DFT results

According to PBEsol, the band of the O-H stretch of OH bonded to Hf and O (one mode per cell) at the reacting site after the step O-HfCl3* + H2O2 → O-HfCl2(OOH)* + HCl (earlier: HfCl4 binds at O-H and loses Cl as HCl) on α-cristobalite SiO2(101) with 4.9 single silanols per nm² (1.6 nm² cell) (remark: not checked against measurements; the product may have lower forms; rough, from few k-points) has an in-plane IR intensity per cell (x + y) of 10 km/mol.